First-principles data

- gas-phase reaction AuCl(NMe3) → AuCl + NMe3: ωB97M(2)//PBE0-D3(BJ) (remark: this method missed its lab check) ΔH_diss(298 K) of the bond 214.7 kJ/mol
- gas-phase reaction SiCl2(CH3)2 → C2H6 + SiCl2: PBE0-D3(BJ) (remark: not checked against measurements) ΔrH(298 K) 221.2 kJ/mol, molar reaction entropy at 298 K, 1 bar 151 J/(mol K)
- RuAl (#221), isolated 0.42 nm thick (110) slab, 2 atomic layers thick, [001] transport direction, T = 300 K: RPBE on rescaled r2SCAN geometries (remark: not checked against measurements) ballistic-limit G/W 4.95 G₀/nm, Sharvin conductance per unit area 0.898 ×10¹⁵ S/m², Sharvin conductance per unit area relative to the bulk value 0.724, conductivity normalised by its bulk value at the same constant τ 0.499
- amorphous SiO2 with 4.1 OH per nm², reaction O-H* + Si3H8 → O-SiH(SiH3)2* + H2, 1.45 nm² cell: ωB97M-V//r2SCAN+rVV10 (remark: not checked against measurements; one patch of a glass that a learned potential made; the slab has a lower form) ΔEr for forming the adsorbed products from the non-interacting reactants -1.07 eV, overall energy change of reaction from isolated reactants to isolated products -1.02 eV, product desorption energy 0.05 eV